DFT results

Within DFT (r2SCAN), trigonal NiCuRb$_{2}$Cl$_{6}$ (P$\bar{3}$m1, no. 164) (-1% isotropic strain within the (0001) plane) is found to have a V/N of 24.3 Å3/atom. Within DFT (r2SCAN), Sc2Hg3Sb4 (P-43m) (+2.4% uniaxial strain along [110]) is found to have a hole eff. mass (directional harmonic avg.) of 0.133 mₑ, a strain energy per atom of 2.141 meV atom⁻¹ and a stress along the uniaxial loading direction (positive for tension) of 0.916 GPa. Within hybrid DFT (HSE06), RbKMoCl4Br2 (C2) (-1.2% uniaxial strain along [001]) is found to have a calculated band gap of 1.26 eV. Within PET-OMat-S (machine-learned potential), hexagonal AlHf$_{4}$C$_{2}$Te (P$\bar{6}$m2, no. 187) is found to have a V/N of 17.3 Å3/atom. Within DFT (PBEsol), tetragonal Pt$_{5}$ScSb (P4/mmm, no. 123) (uniaxially strained by +3.6% along [100]) is found to have an average DOS within approximately ±0.2 eV of the Fermi level of 0.155 states/eV per atom, a strain energy per atom of 11.28 meV atom⁻¹ and a stress along the uniaxial loading direction (positive for tension) of 6.017 GPa. An atomically thin sheet of Bi1 Ge1 Sb1 Te4 (+3.6% biaxial strain in its plane) was studied in DFT (r2SCAN) (remark: doubtful), where its ionization potential equals 5.57 eV. orthorhombic AlCuNb (Imma, no. 74) was studied in DFT (r2SCAN), where its V/N equals 14.5 Å3/atom. Within PET-OMat-S (machine-learned potential), orthorhombic PtNiCo$_{2}$Hf$_{4}$ (Pmm2, no. 25) (remark: without LO-TO splitting) is found to have a highest phonon wavenumber at q = 0 (without LO–TO splitting) of 210 1/cm.